Simulation summary

Calculations on the (100) surface plane of tetragonal PdSe [P4_2/m, No. 84] (top layer Pd, then 2 Se) with r²SCAN yield an E_vac − EF of 5.05 eV.

With r²SCAN, we obtain for the (001) surface plane of triclinic Sr3MnN4 [P1, No. 1] (top layer a half layer of Sr, then Sr and Sr) an E_vac − EF of 2.81 eV.

Calculations on the (111) surface of Hf3Zn3N [Fd-3m] (ending in 3 Hf over ZnN3) with r²SCAN yield an E_vac − EF of 3.57 eV.

Calculations on the (0001) surface plane of trigonal Y3P2Se [P-3m1, No. 164] (top layer a half layer of Se, then Y) with r²SCAN yield an E_vac − EF of 4.36 eV.

With r²SCAN, we obtain for the (001) surface plane of tetragonal Pd5AlGe [P4/mmm, No. 123] (top layer a half layer of Ge, then 2 Pd) an E_vac − EF of 4.73 eV.

With r²SCAN, we obtain for the (111) surface plane of cubic PdCu3N [Pm-3m, No. 221] (top layer N, then PdCu3) an E_vac − EF of 5.88 eV.

Calculations on the (001) surface plane of orthorhombic NpSi [Cmcm, No. 63] (top layer Si, then 2 Np) with r²SCAN yield an E_vac − EF of 4.01 eV.

With r²SCAN+rVV10, we obtain for the (001) surface plane of monoclinic Ba12Pd5Pt [C2/m, No. 12] (top layer 3 Ba, then Pd2Pt) an E_vac − EF of 2.49 eV.

Calculations on the (110) surface plane of spinel NiCo2S4 (top layer a half layer of S, then a half layer of Co, a half layer of S and NiCoS2) with r²SCAN yield an E_vac − EF of 5.46 eV.

With r²SCAN, we obtain for the (001) surface plane of tetragonal FeGa5 [I4/mcm, No. 140] (top layer a half layer of Ga, then 2 Ga) an E_vac − EF of 4.36 eV.

With r²SCAN+rVV10, we obtain for the (100) surface of AsTe [Fm-3m] (ending in AsTe over AsTe) an E_vac − EF of 4.42 eV.

Calculations on the (101) surface of YRh2Ge2 [I4/mmm] (ending in half a plane of Y over Rh) with r²SCAN yield an E_vac − EF of 3.61 eV.